Simulation summary

At the N12-SX level, the (100) surface plane of GeS<sub>2</sub> [Fdd2] (11.9-Å-thick slab) (remark: doubtful: the cells may differ in a second way, such as a distortion that only some of them made, so their differences needn't come from the stated change) shows a theoretical E<sub>g</sub> of 2.82 eV. In the lab, bulk GeS2 (amorphous) shows an optical gap of 3.2 eV (298 K, approximate). According to DFT (r2SCAN), the (11-20) surface plane of InB<sub>2</sub>P<sub>2</sub>As [P3m1] (5.2-Å-thick slab) has a theoretical E<sub>g</sub> of 0.15 eV.